## Nb2AsP (No. 44), -2.25% biaxial strain in the (001) plane
DFT-LDA results
lattice parameter a: 3.260 Å
cell length b: 3.301 Å
lattice parameter c: 11.65 Å
density: 7.724 g/cm³
nearest-neighbor distance averaged over all atoms: 2.505 Å
shortest P–neighbor distance in the first coordination shell: 2.489 Å

## PtS2, atomically thin sheet
GGA-PBE results
electron affinity χ: 4.6 eV

## BaCaZr2O6 (No. 38)
BLYP results
mean atomic volume: 15 Å³ per atom

## CsGeClI2 (Pmm2)
GGA-PBEsol results
mean atomic volume: 38 Å³ per atom

## TiSiC2 (P3m1), +3% biaxial strain in the (0001) plane, other dimensions held
GGA-PBEsol results
orientationally averaged effective hole mass (harmonic average): 4.728 m_e
strain energy per atom: 27.16 meV atom⁻¹
avg. in-plane stress (+ = tension): 12.00 GPa

## fcc Pt
SevenNet-0 (machine-learned potential) results
K0: 251 GPa
measured: bulk modulus = 278 GPa (compressibility)

## ZnSiSb2 (No. 160)
PET-OMAD-S (machine-learned potential) results
K0: 52 GPa

## Ti3AlN4 (No. 12)
GGA-PBEsol results
DOS within ~0.2 eV of EF: 0.395 states/eV per atom

## InGa4P5 (Imm2), +4.5% uniaxial strain along [100]
GFN1-xTB (tight binding) results
mean atomic volume: 23 Å³ per atom

## ZrMoN2 (P-3m1)
GGA-PBEsol results
ΔHf: -1.0 eV/atom

## AuNiSe2 (No. 38), at 6 GPa
SevenNet-0 (machine-learned potential) results
mean atomic volume: 20 Å³ per atom

## CoAg2Al (P3m1), spins alternating (10-10) planes
GGA-PBEsol results
DOS within ~0.4 eV of EF: 0.754 states/eV per atom
largest atomic spin magnetic moment: 0.890 μ_B

## ZrMoSi (No. 189)
GGA-PBE results
remark: doubtful: it includes the strain energy of another functional's geometry
ΔHf: -0.6 eV/atom

## CaPbHf2O6 (P4/mmm)
GGA-PBE results
remark: doubtful
electron band mass: 0.71 m_e

## CuBi2S4, sheet, on the lattice of MnBi2S4
DFT-LDA results
DOS within ~0.2 eV of EF: 0.526 states/eV per atom

## MnS (No. 166), -3.6% biaxial strain in the (0001) plane
r²SCAN results
net spin moment: 0.0 Bohr magnetons per atom

## CuAlTe2 (No. 166)
GGA-PBE results
density: 6.306 g/cm³
nearest-neighbor distance averaged over all atoms: 2.826 Å
lattice parameter a: 4.016 Å
lattice parameter c: 19.56 Å
mean distance between the copper site and the 6 closest atoms: 2.817 Å
measured: CuAlTe2 (chalcopyrite, I-42d): density = 5.5 g/cm³

## RbBiZr2O6 (No. 123), on the lattice of KBiZr2O6
optB88-vdW results
calculated bandgap: 2.0 eV

## Sr2RuFeO6 (P4/mmm), +1.5% uniaxial strain along [110]
GGA-PBEsol results
net spin moment: 0.5 Bohr magnetons per atom

## EuZn2CSe (P3m1), -1% biaxial strain in the (0001) plane
GGA-PBE results
lattice parameter a: 3.824 Å
lattice parameter c: 7.114 Å
density: 6.887 g/cm³
nearest-neighbor distance averaged over all atoms: 2.328 Å
shortest Zn–neighbor distance in the first coordination shell: 2.065 Å
longest center-to-vertex distance in the Zn coordination polyhedron: 2.246 Å

## ScVGe4 (F222)
GGA-PBEsol results
ΔHf: -0.4 eV/atom

## CuO (No. 131)
GGA-PBEsol results
lowest zone-centre optic mode frequency (negative when imaginary): 174.2 cm⁻¹

## In4Si3O12 (No. 220)
DFT-LDA results
electron band mass: 0.29 m_e

## Ga5InAs6 (No. 156)
DFT-LDA results
ΔHf: -0.3 eV/atom